Computed values

According to DFT (r2SCAN), Mn5Al2Si3 (Cmmm) has a ΔH_f of -0.3 eV atom⁻¹.
At the DFT (r2SCAN) level, Sc₄ZrN₂ (R3m) shows a ΔH_f of -1.2 eV atom⁻¹.
At the DFT (r2SCAN) level, Li₂MoTe₃ (C2/m) shows a ΔH_f of -0.6 eV atom⁻¹.
According to DFT (r2SCAN), Sc₃Sn₄B (P1̄) has a ΔH_f of -0.5 eV atom⁻¹.
At the r²SCAN+D4 level, ZrAsSe (Immm) shows a ΔH_f of -1.3 eV atom⁻¹.
At the r²SCAN+rVV10 level, GaS₂ (Cc) shows a ΔH_f of -0.5 eV atom⁻¹.
At the DFT (r2SCAN) level, ScRuMoO₆ (Cmm2) shows a ΔH_f of -2.2 eV atom⁻¹.
According to DFT (r2SCAN), AlTiTaN₄ (Pmma) has a ΔH_f of -1.4 eV atom⁻¹.